Calculated properties

[LC-ωPBE-D3(BJ)/SMD//B3LYP-D4] acid hydrolysis of the Ge–O bond in Ge(OH)F2-OSiH3 (a cluster model of SiGe oxide) with aqueous H3O⁺, with 3 extra explicit water molecules and 1 M etchant, via an associative route (remark: this method missed its lab check; probably too high, as the hydronium must stay beside the bond): ΔG(INT3, adduct) vs. separated reactants at 25 °C = 35.3 kJ mol⁻¹, free energy of the Ge–O bond-breaking transition state TS4 relative to the isolated reactants at 25 °C = 55.9 kJ mol⁻¹, Gibbs free energy of the product complex relative to the separated reactants at 25 °C = 41.8 kJ mol⁻¹